First-principles data

[rev-vdW-DF2//r2SCAN+rVV10] bare Ru(0001), reaction Ru(tmm)(CO)3 → Ru(tmm)(CO)2* + CO* (Ru(tmm)(CO)3 = tricarbonyl(trimethylenemethane)ruthenium) at a full inhibitor layer of 1,3-diisopropylimidazol-2-ylidene (bound by IiPr → C9H15N2* + ½ H2; 1.9 per nm²), less one molecule per cell,, 1.57 nm² cell (remark: not checked against measurements; a higher saddle may lie on the way): ETS relative to the separated reactants = -3.29 eV, barrier height measured from the adsorbed state = 0.05 eV, change in transition-state energy due to the inhibitor (inhibited − uninhibited, most favorable site on each) = 0.04 eV
[rev-vdW-DF2//r2SCAN+rVV10] amorphous SiO2 with 4.1 OH per nm², reaction Ru(tmm)(CO)3 → Ru(tmm)(CO)2* + CO (Ru(tmm)(CO)3 = tricarbonyl(trimethylenemethane)ruthenium) at a full inhibitor layer of phenylphosphonic acid (bound by PhPO3H2 + OH* → PC6H6O3* + H2O; 3.4 per nm²), 1.45 nm² cell (remark: not checked against measurements; from a constrained structure, not a true saddle; one patch of a glass that a learned potential made; the slab has a lower form): ETS relative to the separated reactants = 6.08 eV, barrier height measured from the adsorbed state = 6.58 eV, change in transition-state energy due to the inhibitor (inhibited − uninhibited, most favorable site on each) = 4.99 eV
[optB88-vdW//r2SCAN+rVV10] clean TiN(100) surface, reaction Ru(tmm)(CO)3 → Ru(tmm)(CO)2* + CO* (Ru(tmm)(CO)3 = tricarbonyl(trimethylenemethane)ruthenium) at a full inhibitor layer of 1,2-ethanedithiol (bound by ethanedithiol → C2H5S2* + ½ H2; 3.4 per nm²), less one molecule per cell,, 1.78 nm² cell (remark: not checked against measurements; from a constrained structure, not a true saddle; its electronic state is in doubt; the reference layer relaxed to a lower form; the top may be a constrained point on the way into the layer): ETS relative to the separated reactants = 0.20 eV, barrier height measured from the adsorbed state = 1.21 eV, change in transition-state energy due to the inhibitor (inhibited − uninhibited, most favorable site on each) = 0.78 eV
[r2SCAN+rVV10] W(110) (clean surface), reaction [C4H9S]* + Si(OH)(OtBu)3 → OH* + [C4H9S]Si(OtBu)3 (Si(OH)(OtBu)3 = tris(tert-butoxy)(hydroxy)silane) at a full inhibitor layer of butanethiol (bound by BuSH → C4H9S* + ½ H2; 6.1 per nm²), less one molecule per cell,, 1.48 nm² cell (remark: not checked against measurements; a surface atom is drawn up, over an unknown barrier; an inhibitor lifts off the surface, over an unknown barrier; from a constrained structure, not a true saddle; the reference layer relaxed to a lower form): ETS relative to the separated reactants = 8.60 eV, barrier height measured from the adsorbed state = 9.35 eV
[rev-vdW-DF2//r2SCAN+rVV10] amorphous HfO2 with 6.7×10¹⁴ OH/cm², reaction O-[C3H9Si]* + HfCpCl3 → O-Hf(C5H5)Cl2* + [C3H9Si]Cl (HfCpCl3 = trichloro(cyclopentadienyl)hafnium) at a full inhibitor layer of (dimethylamino)trimethylsilane (bound by SiMe3(NMe2) + H* → SiC3H9* + C2H7N; 2.5 per nm²), 1.19 nm² cell (remark: not checked against measurements; one patch of a glass that a learned potential made): ETS relative to the separated reactants = 1.80 eV, barrier height measured from the adsorbed state = 2.44 eV, energy change of reaction from isolated reactants to adsorbed products = -0.29 eV, ΔE, separated reactants → separated products = 0.16 eV
[r2SCAN+rVV10] Mo(110) (clean surface), reaction HfCp2Me2 → HfC6H8* + C5H5* + CH3* (in which further bonds part too; HfCp2Me2 = bis(cyclopentadienyl)dimethylhafnium), 1.12 nm² cell (remark: this method missed its lab check on barriers; a higher saddle may lie on the way; other bonds change too; the saddle covers only part of the step): ETS relative to the separated reactants = -2.04 eV, highest barrier measured from an on-path minimum = 0.30 eV
[rev-vdW-DF2//r2SCAN+rVV10] wurtzite CoO(0001) with 5.7 bridging OH per nm² (a model of native cobalt oxide), reaction MoCl5 → MoCl4* + Cl* at a full inhibitor layer of 3-hexyne (bound by hexyne + H* → C6H11*; 2.8 per nm²), 1.40 nm² cell (remark: not checked against measurements; from a constrained structure, not a true saddle; its electronic state is in doubt; this method nearly closes the oxide's gap): ETS relative to the separated reactants = 0.52 eV, change in transition-state energy due to the inhibitor (inhibited − uninhibited, most favorable site on each) = 4.24 eV
[ωB97M-V//r2SCAN+rVV10] amorphous Al2O3 with 7.2×10¹⁴ OH/cm², reaction O-H* + InCp → O-In* + CpH (InCp = (cyclopentadienyl)indium) at a full inhibitor layer of (dimethylamino)trimethylsilane (bound by SiMe3(NMe2) + H* → SiC3H9* + C2H7N; 2.7 per nm²), less one molecule per cell,, 1.11 nm² cell (remark: not checked against measurements; one patch of a glass that a learned potential made; the slab has a lower form): ETS relative to the separated reactants = 0.05 eV, barrier height measured from the adsorbed state = 1.04 eV, change in transition-state energy due to the inhibitor (inhibited − uninhibited, most favorable site on each) = -0.01 eV, energy change of reaction from isolated reactants to adsorbed products = -1.29 eV, ΔE, separated reactants → separated products = -0.62 eV